{"compound": "Mg2Ge(111) grown on AgCuS(001)", "method": "r²SCAN+rVV10", "work of separation (WoS) [J/m²]": 1.28, "closest atomic contact across the interface [angstrom]": 2.49, "interface dipole potential [eV]": -2.32}
{"compound": "MgSTe (Te content 56.25%)/InAlSb (In content 6.25%) heterojunction, pseudomorphic on GaSb(110)", "method": "HSE06 + SOC", "valence band lineup (MgS0.4375Te0.5625 measured from In0.0625Al0.9375Sb) [eV]": -1.585, "calculated bandgap of MgS0.4375Te0.5625 [eV]": 2.817, "calculated bandgap of In0.0625Al0.9375Sb [eV]": 1.340}